α-cristobalite SiO2(101) with 4.9 NH2 per 100 Å², etch step (*O)2SiF2 + HF(g) → (*O)SiF3 + *OH (HF breaking the Si-O back bond; once the site has reacted with 1 HF), lateral cell size: 1.63 nm² by transition-state theory on RPBE//r²SCAN+rVV10 (remark: r2SCAN+rVV10 missed its lab check on barriers; the surface is metastable, as it has a lower form) => log₁₀ of the barrier-crossing rate (s⁻¹ per free site) from the gas phase at 25 °C and 1 Torr -19.6, log₁₀ of the barrier-crossing rate (s⁻¹ per free site) from the gas phase at 250 °C and 1 Torr -10.5, log₁₀ of the barrier-crossing rate (s⁻¹ per free site) from the gas phase at 600 °C and 1 Torr -5.5, log10 of the rate constant in s⁻¹ for reaction from the adsorbed state at 25 °C -13.6, log10 of the rate constant in s⁻¹ for reaction from the adsorbed state at 250 °C -2.6